Crystal  Symmetry  experiment  Functional  Result
F4Rb3S2Sb  P3m1, #156  -  HSE06 hybrid DFT  calculated smallest direct band-gap energy E_g,dir 2.87 eV
BeAl2SeS3  Pmn21  -  r2SCANh  calculated smallest direct band-gap energy E_g,dir 3.43 eV; crystal density 2.88 g/cc
Li4PbSb2  R-3m, #166  -  HSE06 hybrid DFT  calculated smallest direct band-gap energy E_g,dir 1.49 eV
CdGeSe4Tl2  I-42m, #121  band gap 1.71 eV (tetragonal)  HSE06 hybrid DFT  calculated smallest direct band-gap energy E_g,dir 1.12 eV
Mg3BN3  P4/mmm  -  HSE06 hybrid DFT  calculated smallest direct band-gap energy E_g,dir 1.50 eV
KAgTe  P-6m2  -  HSEsol  calculated smallest direct band-gap energy E_g,dir 1.29 eV; crystal density 4.81 g/cc; energy relative to competing phases 16 meV/atom
InGa3As4  I-42m  In0.25Ga0.75As (alloy, F-43m): band gap 1.18 eV (film, strained on GaAs, optical measurement)  HSE06 hybrid DFT  calculated smallest direct band-gap energy E_g,dir 0.99 eV
AlF6V  R-3, #148  -  r2SCAN meta-GGA  calculated smallest direct band-gap energy E_g,dir 1.19 eV